Compound, Space group, Method, Result
CsSi8H, P2/m, hybrid DFT (HSE06), calculated band gap Eg 1.21 eV
Co3AlO6, R-3, DFT (r2SCAN), high-frequency dielectric constant ε∞ (r2SCAN) 8.28